zinc-blende GaN [F$\bar{4}$3m], +2.4% equibiaxial strain in (110), other strain components zero by PW91 => lowest zone-center optical phonon frequency (negative if imaginary) 504.4 cm⁻¹
zircon-type ScPO$_{4}$ [I4$_{1}$/amd], under biaxial strain of +0.5% in the (001) plane by DFT-PBEsol => lowest zone-center optical phonon frequency (negative if imaginary) 122.5 cm⁻¹, one-third of the trace of the high-frequency dielectric tensor 3.829, zero-frequency electronic refractive index (directional average) 1.957, optical anisotropy Δn (n$_{e}$ − n$_{o}$) 0.146
Y2TiAlO6 [Fm-3m] by SevenNet-0 (machine-learned potential) => lowest zone-center optical phonon frequency (negative if imaginary) -277.4 cm⁻¹
cubic Au1 Cu2 Sn1 [Fm$\bar{3}$m] by PET-OMat-S (machine-learned potential) => lowest zone-center optical phonon frequency (negative if imaginary) 92.88 cm⁻¹
trigonal Bi2 Ga1 In1 [P3m1] by DFT-PBEsol => lowest zone-center optical phonon frequency (negative if imaginary) 21.34 cm⁻¹
tetragonal C2 Nb1 Ta1 [P4/mmm], uniaxial strain ∥ [110]: -0.75% by DFT-PBEsol => lowest zone-center optical phonon frequency (negative if imaginary) 179.5 cm⁻¹
2H-WTe2 [P63/mmc] by rev-vdW-DF2 => lowest zone-center optical phonon frequency (negative if imaginary) 22.83 cm⁻¹
L12 PdCu$_{3}$ by EAM (force field) => lowest zone-center optical phonon frequency (negative if imaginary) 140.0 cm⁻¹
tetragonal N2 O1 Zr2 [I4/mmm], at 4.5 GPa by DFT-PBEsol => lowest zone-center optical phonon frequency (negative if imaginary) 136.3 cm⁻¹
trigonal Cr1 Mo2 N4 W1 [P$\bar{3}$m1] by SevenNet-0 (machine-learned potential) => lowest zone-center optical phonon frequency (negative if imaginary) -73.95 cm⁻¹
monoclinic I4 Mg1 Zn1 [P2/m] by PBE+D3(BJ) => lowest zone-center optical phonon frequency (negative if imaginary) 46.04 cm⁻¹, one-third of the trace of the high-frequency dielectric tensor 5.127, zero-frequency electronic refractive index (directional average) 2.264
osbornite (TiN), under biaxial strain of +2.4% in the (001) plane by DFT-PBE => lowest zone-center optical phonon frequency (negative if imaginary) 433.9 cm⁻¹
β-LiAl, uniaxial strain ∥ [001]: +2% by PET-OMAD-S (machine-learned potential) => lowest zone-center optical phonon frequency (negative if imaginary) 258.3 cm⁻¹
wurtzite SiGe [P63mc] by vdW-DF-cx => lowest zone-center optical phonon frequency (negative if imaginary) 63.55 cm⁻¹
hexagonal C3 Nb1 W2 [P$\bar{6}$m2], P3m1 configuration, 33% heteroatomic pairs by PET-OMat-S (machine-learned potential) => lowest zone-center optical phonon frequency (negative if imaginary) 76.77 cm⁻¹
cubic Cu2 Ni1 [Fm$\bar{3}$m] by DFT-PBE (remark: doubtful: differences from other cells or methods may come from unequal k-meshes, smearings or other settings) => lowest zone-center optical phonon frequency (negative if imaginary) 175.6 cm⁻¹